DFT results

Zn₂PI (space group P6̄m2) by r2SCAN+SOC (remark: doubtful: it includes the strain energy of another functional's geometry) => ΔH_f -0.16 eV/atom
V3PtZn8 (space group P4/mmm) by MACE-MPA-0 (machine-learned potential) (remark: not the ground state) => ΔH_f -0.09 eV/atom
Cd2SSe (space group P3m1) by PW91 => ΔH_f -0.65 eV/atom
CsKF2 (space group R-3m) by revPBE => ΔH_f -2.86 eV/atom